Computed values

Formula & Space group & System & Functional & Remark & Result \\
\hline
a 4-layer stack of GaSe in AbbA BccB CaaC AccA stacking & - & sites lettered from the bottom, anions in capitals & HSE06 on r2SCAN+rVV10 geometries & not checked against measurements & mean on-site electrostatic potential of layer 2 with respect to that of layer 1 (layers labeled from the bottom) -7.4 mV; mean on-site electrostatic potential of layer 3 with respect to that of layer 2 (layers labeled from the bottom) -16.0 mV; mean on-site electrostatic potential of layer 4 with respect to that of layer 3 (layers labeled from the bottom) -8.2 mV \\
a 6-atom Fe cluster on TiN(111), with a full layer of F in the places of the next N & - & lowest form found, unreacted with the surface & r2SCAN+rVV10 & this method missed its lab check; a larger cell may hold a lower, longer shape; rests on an intact structure that is metastable against reacting with the surface; an idealized termination & island binding energy per atom with respect to well-separated adatoms (> 0 if bound) 1.99 eV; dissociation energy for loss of one atom as an isolated adatom 3.22 eV; energy per atom above the bulk-metal reference 2.31 eV; per-atom atomisation energy of the adsorbed cluster into gas-phase atoms, leaving the clean slab 2.57 eV; energy required to break up into separate 4- and 2-atom clusters on the surface 4.83 eV; energy required to break up into separate 3- and 3-atom clusters on the surface 5.25 eV \\
the aqueous cleavage of the Si-Si bond of SiH(SiH3)2-SiH3 (a cluster model of silicon) by OH⁻ & - & no further explicit waters, etchant at 1 mol/L, associative path & DLPNO-CCSD(T)/CBS//B3LYP-D4 plus ωB97M-V/SMD solvation & this method missed its lab check; with so few waters the separated reactants lie too high, so the etchant seems too reactive & ΔG(separated reactants → reactant complex) at 25 °C 18.3 kJ/mol; ΔG of TS1 for Si-O bond formation at 25 °C with respect to the separate reactants 35.1 kJ/mol; relative Gibbs energy of intermediate 1 (adduct, 25 °C, separated reactants = 0) -10.2 kJ/mol; free energy of the second transition state (Si–Si bond breaking) with respect to the isolated reactants at 25 °C 14.9 kJ/mol; relative Gibbs energy ΔG of INT2 (bond cleaved, incoming group bound to the central atom, 25 °C, separated reactants as zero) -3.2 kJ/mol; G(TS3, H transfer) − G(isolated reactants) at 25 °C 4.7 kJ/mol \\
zircon (ZrSiO$_{4}$) & - & H$_{i}$-H$_{i}$ pair, charge +1, spin 1/2, about C1 symmetry, nucleus: O with 1 Si at 1.62 Å and 2 Zr at 2.22 to 2.25 Å, 2.25 Å from the atom with the most spin & r2SCAN on HSE06 geometries & this charge is never the stable one; in a test radical the isotropic part was over 25% off the all-electron value & isotropic part of the ¹⁷O hyperfine tensor 1.48 MHz; anisotropic ¹⁷O hyperfine coupling constant b (A∥ = a + 2b) -1.26 MHz \\
the aqueous conversion of [TiO(C5H7O2)2(H2O)] (distorted octahedral, singlet, ligand bound by 4 carbonyl O) to [TiO(C5H7O2)2] (square pyramidal, singlet, ligand bound by 4 carbonyl O) & - & balanced by liquid water; ligand, in any protonation state: acetylacetonate & ωB97M-V/SMD//B3LYP-D4 with no outer waters & not checked against measurements & change in standard Gibbs free energy at 25 °C -3.0 kJ/mol \\
rhodium silicide & Pnma & Mo$_{Si}$ & PBEsol on r2SCAN geometries & not checked against measurements & solution energy of Mo relative to bulk Mo and bulk Si 3.83 eV \\
amorphous indium gallium oxide with an atomic In:Ga ratio of 1:2 & - & In atom (bonded to 6 O; 3.36 Å from the defect) at interstitial H (charge -1; as H on metal; nearest metals In at 1.8 Å, Ga at 1.9 Å, Ga at 2.6 Å, In at 2.7 Å and Ga at 3.2 Å) & HSE06 on r2SCAN geometries & such values missed their lab check, which had only other elements; a learned potential made the glass; usually not the lowest form at this charge & C_Q(¹¹⁵In) -248 MHz \\
In$_{0.5}$Ga$_{0.5}$As(110) (clean surface) & - & surface As atom (bonded to H, 2 Ga and In; 0.6 Å below the adsorbate-free surface's top heavy atom) beside reacted HCl (split into Cl (on In) and H (on As)), adsorbed at an areal density of 0.69/nm² & r2SCAN on r2SCAN+rVV10 geometries & the alloy is an ordered stand-in; other products may be lower & Q$_{Bader}$ of As (ground state) -0.32 e; As Bader charge (core-hole state, incl. hole charge) -0.42 e \\
h-boron nitride & - & V$_{B}$, N↑ − N↓ equivalent to 1 μB at q = -2 and 0 μB at q = -3, higher-lying local minimum at q = -3 & HSE & an unsure charge correction; such energies were too low in their lab check & Franck-Condon photoionization energy for electron release from charge -3 1.22 eV; vertical PL energy, valence band hole captured by the defect at q = -3 4.33 eV; vertical absorption energy for exciting a valence band electron to the defect at charge -2 5.52 eV \\
wurtzite gallium nitride & - & Mn$_{Ga}$-Ca$_{Ga}$ pair, charge -1, spin 2, about Cs symmetry, nucleus: Ga with 4 N at 1.90 to 1.96 Å, 3.29 Å from the atom with the most spin, mean of 2 alike & PBEsol on HSE06 geometries & the isotropic part lacks core polarization & Fermi contact term for ⁶⁹Ga 15.7 MHz; ⁶⁹Ga anisotropic hyperfine parameter b (A∥ = a + 2b) 0.80 MHz \\
gaseous CHF2O & - & name: difluoromethoxy radical & G0W0@ωB97X-D3(BJ)//ωB97X-D3(BJ) & not checked against measurements & electron binding energy of occupied level 7, numbered downward from the highest with degenerate levels taken together 16.9 eV; electron binding energy of occupied level 8, numbered downward from the highest with degenerate levels taken together 18.8 eV; electron binding energy of occupied level 9, numbered downward from the highest with degenerate levels taken together 19.3 eV; electron binding energy of occupied level 10, numbered downward from the highest with degenerate levels taken together 20.1 eV; electron binding energy of occupied level 11, numbered downward from the highest with degenerate levels taken together 20.2 eV; electron binding energy of occupied level 12, numbered downward from the highest with degenerate levels taken together 20.8 eV \\
water-induced Si–Ge bond scission in aqueous SiF$_{3}$-Ge(SiH$_{3}$)$_{3}$ (a molecular model of SiGe) & - & 3 additional explicit water molecules, pure water, associative mechanism & PBE0-D3(BJ)/SMD//B3LYP-D4 & this method missed its lab check; the change with temperature is unreliable; ωB97M-V's barriers for Ge and SiGe are far above those from measured etch rates & base-10 logarithm of the per-bond Eyring rate (s⁻¹) in neat water at 80 °C 3.4; base-10 logarithm of the per-bond Eyring rate (s⁻¹) in neat water at 160 °C 3.7 \\
fluorinated ZnO(10-10) (wurtzite) with F at 11.9 per nm² & - & O atom (in C5HF6O2; bonded to C, and to Zn of the surface) of reacted hexafluoroacetylacetone (enol) (split into C5HF6O2 (on Zn) and H (on O)), adsorbed at an areal density of 0.75/nm² & r2SCAN on r2SCAN+rVV10 geometries & the surface is metastable, as it has a lower form; other products may be lower & Q$_{Bader}$ of O (ground state) -1.22 e; O Bader charge (core-hole state, incl. hole charge) -0.75 e; core-hole-induced increase in the adsorbate's Bader electron count (overestimates CT) 0.18 \\
α-cristobalite SiO2(101) with 4.9 single silanols per nm² & - & band of the Si-O stretch of OH bonded to Si (mixed with the motion of the slab's own bonds; the lower in wavenumber of 2 such; 3 modes per cell) at the reacting site after the step O-SiMe3* + MoO2Cl2 → O-MoO2Cl* + SiMe3Cl (earlier: SiMe3(NMe2) binds at O-H and loses NMe2 as HNMe2), 1.6 nm² cell & GGA-PBEsol & not checked against measurements; the product may have lower forms; rough, from few k-points & in-plane IR intensity per cell (x + y) 510 km/mol \\
amorphous gallium zinc oxide with an atomic Ga:Zn ratio of 1:2 & - & O atom (bonded to 1 Ga and 2 Zn; 3.78 Å from the defect) at interstitial H (charge -1; as a hydroxyl; nearest metals Ga at 2.5 Å, Zn at 2.6 Å, Ga at 2.7 Å, Zn at 2.7 Å and Zn at 2.7 Å) & r²SCAN & not checked against measurements; a learned potential made the glass; metals trap two of the electrons, and in HSE06 such forms are almost never as stable as charge +1; without the cell's charged background, about 0.2 eV higher per unit of positive charge; with the core hole its sign may differ & initial-state O 1s core-level binding energy shift relative to the O average in the defect-free film -0.15 eV; initial-state chemical shift of the O 1s XPS binding energy from the same atom's defect-free value 0.15 eV \\
pyridine adsorbed on Si(111), with one F on each top Si atom & - & associative (non-dissociative) adsorption at 0.87 nm⁻² & ωB97M-V//r2SCAN+rVV10 & not checked against measurements; an idealized termination & adsorption energy (negative if bound) -0.44 eV \\
interstitially incorporated Ge in amorphous ZrO$_{2}$ & - & q = +3, E$_{F}$ = E$_{g}$/2 above the VBM, average of the lowest-energy sites of all cells & DD-PBE0 on r2SCAN geometries & not checked against measurements; a learned potential made the glass; charge or spin leaves the guest in some cells & solution energy with a gas-phase Ge atom as reference -3.46 eV \\
reaction Ru(acac)2(CO)2* + H* → Ru(acac)(CO)2* + Hacac* on Ru(10-15) precovered with 8.9 H per nm² & - & 1.69 nm² cell, Hacac: acetylacetone (enol), acac: acetylacetonate & harmonic transition-state theory on r2SCAN+rVV10//rev-vdW-DF2 & the same calculation in rev-vdW-DF2 missed its lab check on clean surfaces' barriers; DFT didn't follow the whole path; may be too fast, as any rise to the separated fragments isn't counted & log10(k$_{f}$/s⁻¹) at 200 °C, per site at unit coverages 2.6; log10(k$_{f}$/s⁻¹) at 300 °C, per site at unit coverages 4.5; log10(k$_{f}$/s⁻¹) at 400 °C, per site at unit coverages 5.9 \\
aqueous-phase reaction of HF$_{2}$⁻ and NH$_{4}$⁺ with the silicon cluster model SiH$_{2}$F-SiH$_{3}$ that breaks the Si–Si bond & - & microsolvated by 3 additional H2O, c(preassociated etchant) = 1 mol/L, competing associative path, not the lowest path found & LC-ωPBE-D3(BJ)/SMD//B3LYP-D4 & this method missed its lab check & activation free energy at 25 °C (largest rise from the reactants or any earlier minimum) 89.7 kJ/mol \\
the reaction CH3OH* → CH3* + OH* on Mo(110) precovered with 1.7 PhEt per nm² & - & 1.75 nm² cell, PhEt: ethylbenzene & optB88-vdW//rev-vdW-DF2 & the same calculation in rev-vdW-DF2 missed its lab check on clean surfaces' barriers; the search may have missed a lower arrangement of the layer; the clean surface's cell may differ in width & transition-state energy relative to that on the clean surface, both referenced to the gas phase 0.17 eV \\
one Y atom on a free-standing 1H-MoSe$_{2}$ sheet missing one complete MoSe_6 trigonal prism & - & relaxed adsorbed position, 74 atoms per periodic cell of the sheet & r2SCAN+rVV10 & - & highest occupied eigenvalue aligned to the electrostatic vacuum potential on the atom's side -5.45 eV; lowest unoccupied molecular orbital (LUMO) energy with respect to the vacuum on the atom's side of the sheet -5.12 eV \\
gaseous Ru(CH3O)2F3 & - & - & PW6B95-D3(BJ)//ωB97X-D3(BJ) & a ground state's spin is unsure & energy of the quartet relative to the doublet 0.4 kJ/mol \\
β-gallium(III) oxide & C2/m & Pb$_{Ga}$, at the Ga site with 6 O neighbors (average distance 2.00 Å), spin moment 1 μB in the 0 charge state and 0 μB in the -1 charge state & DD-r2SCAN & one charge is never the lowest (negative U); the host also self-traps holes; such barriers missed their lab check, and real ones can be far lower & classical barrier for hole capture at charge state -1 (configuration-coordinate diagram) 2.36 eV; E$_{b}$ (Marcus), hole capture, q = -1 1.81 eV \\
ZrO2 & P42/nmc & tetragonal structure, in tension along [100], other stresses relaxed & RPBE & - & true stress at 1% tensile strain 1.63 GPa \\
zinc-blende ZnS & F-43m & interstitial N & HSE & a lower state may be missing; the host's gap may be too narrow; this method missed its lab check & E(+1/0) - E$_{VBM}$ 1.12 eV; E$_{CBM}$ - E(+1/0) 2.26 eV; E(0/-1) - E$_{VBM}$ 2.37 eV; E$_{CBM}$ - E(0/-1) 1.01 eV \\
Ge(100)-2×1 surface saturated with H–Ge–Ge–OH dimers, all oriented the same way within a row & - & surface Ge atom (bonded to O and 2 Ge, and to F of the adsorbate; 1.7 Å below the adsorbate-free surface's top heavy atom) beside reacted XeF2 (split into Xe (with no bond to the surface) and 2 × F (on Ge)), adsorbed at an areal density of 0.78/nm² & PBEsol ΔSCF on r2SCAN+rVV10 geometries & its lab check passed, but had no case like this; a 3p hole stands in for the 3d one; other products may be lower & Ge 3d5/2 binding energy (referenced to the vacuum level of the adsorbate-free surface, calibrated to one measured line) 35.07 eV; ΔE$_{B}$(Ge 3d5/2) relative to the substrate line 1.20 eV \\
Pt_Ta substitutional defect in amorphous Ir$_{45}$Ta$_{55}$ & - & unweighted average over sites & r²SCAN & a learned potential made the glass & Bader charge of Pt -1.21 e; Bader atomic volume of Pt 18.6 Å^3; magnetic moment on Pt 0 μB; d$_{NN}$ of Pt 2.66 angstrom \\
interstitial O near the interface of HfO2/SiO2 on Si(110) & - & 1.6 Å into the amorphous HfO2 from interface 3, the second interface of SiO2 with HfO2, bonded to 2 Hf + 1 O at charge 0, bonded to 3 Hf at charge -2 & HISS & one site in one model; shallow levels aren't counted; the defect moves or rebonds away from this site & stable defect charge state q from VBM to CBM of Si -2 e \\
cobalt disilicide & Fm-3m & vacancy-mediated migration of Sc, from substitutional Sc on the Co sublattice plus an Co vacancy, the most stable pair having Sc on an Si site & PBEsol on r2SCAN geometries & not checked against measurements; the host rearranges differently round the pair and the lone vacancy & solute–vacancy binding enthalpy at 0 K (positive when the pair is bound) 1.48 eV \\
F-terminated bixbyite Y$_{2}$O$_{3}$(111) (3.1 F nm⁻²) & - & reaction YI2* + F* + HI(g) → YI3* + HF(g) at a top Y atom (originally bonded to 3 O and 3 F), 1.94 nm² supercell & ωB97M-V//r2SCAN+rVV10 & not checked against measurements; a state may be metastable & reaction energy of the ligand uptake step 0.31 eV \\
SiH3N(CH3)2 adsorbed on Si-terminated PtSi(011) (axes b < a < c) precovered with 3.8 CH2CHCH2 per nm² & - & 1.58 nm² cell & rev-vdW-DF2 & this method missed its lab check on clean surfaces & adsorption energy E$_{ads}$ (negative = bound) -0.45 eV \\
an intermediate of the gas-phase ligand exchange MoO2Br2 + TiCl4 → MoO2BrCl + TiBrCl3 & - & singlet, whose only reacting bonds are the old Mo-Br and the new Mo-Cl, off the path & ωB97X-D3(BJ) & - & entropy with respect to the infinitely separated reactants (298 K, 1 bar) -169.8 J/(mol K); d(Mo–Cl) of the additional bond between the reactants 3.23 angstrom; Mo-Cl Mayer bond order (extra bond between the reactants) 0.15; d(O–Ti) of the additional bond between the reactants 1.76 angstrom; O-Ti Mayer bond order (extra bond between the reactants) 1.03; Hirshfeld partial charge summed over the first reactant's atoms 0.01 e \\